DFT results

Calculations on B5 La3 Rh9 Si1 (space group #187) with r²SCAN yield a bulk modulus of 202 GPa.
Calculations on HgCdTe2 (space group P213) with r²SCAN yield a net magnetic moment of 0.00 μB per atom.
Calculations on GaSbO4 (space group Cmmm) (temperature: 300) with Boltzmann equation in the hybrid HSE06 yield a mean lattice thermal conductivity at 300 K by the Boltzmann equation in HSE06 of 32.81 W/(m K), a lattice thermal conductivity in HSE06 at 300 K in the worst direction of 17.8 W/(m K), a ratio of the best direction's lattice thermal conductivity to the worst's at 300 K by the Boltzmann equation in HSE06 of 2.52, a mean width of the phonons, as a share of their frequency, at 300 K by the Boltzmann equation in HSE06 of 0.94 % and a share of the lattice thermal conductivity that is tunnelling between modes at 300 K by the Boltzmann equation in HSE06 of 0.77 %.
With r²SCAN, we obtain for Zr3N2 (space group Pnma) a formation energy of -1.59 eV per atom.
Calculations on Bi1 Lu1 O2 (space group #166) with r²SCAN yield a volume of 17.5 Å³ per atom.
Calculations on Ge2 Li2 Te3 (space group #166) with r²SCANh yield a computed band gap of 1.54 eV.
Calculations on Ga2 Ge1 Mg1 N4 (space group #31) with a fit to the RPA's screening (on r²SCAN's bands) yield an inverse range of the screening of 1.39 Å⁻¹.
With r²SCAN, we obtain for Ge1 Si2 (space group #119) an electronic permittivity by r2SCAN of 12.46.
Calculations on Al1 As8 B1 Cu2 Ge2 Si2 (space group #81) with HSE yield a density of 4.91 g/cm³ and an energy above competing phases of 73 meV/atom.
With r²SCAN, we obtain for Hf1 O4 Sn1 (space group #47) a formation energy of -2.81 eV per atom.
Calculations on Ga2 Pt2 Zn1 (space group #164) with r²SCAN yield a bulk modulus of 155 GPa.
Calculations on Bi8 Cu2 Li1 Sb1 (space group #156) with r²SCAN+rVV10 yield a volume of 29.5 Å³ per atom.